Calculated properties

thermal atomic layer deposition of Mo on Mo(321) from MoO2I2 and NH3, with MoO2I2 dosed first, doses: 10 Pa for 2 s then 100 Pa for 10 s, with 5 s purges by a mean-field microkinetic model on RPBE//rev-vdW-DF2 (worse than guessing on published processes) (remark: this model missed its lab check; every site acts as a step edge in the model; saturation is unsure, as dense layers rebuild the surface; no growth of Mo; that may be false, as this functional puts deposition too far uphill) => net per-cycle Mo growth at 100 °C 0.00 atoms/nm², net per-cycle Mo growth at 200 °C 0.00 atoms/nm², net per-cycle Mo growth at 300 °C 0.00 atoms/nm², net per-cycle Mo growth at 400 °C 0.00 atoms/nm²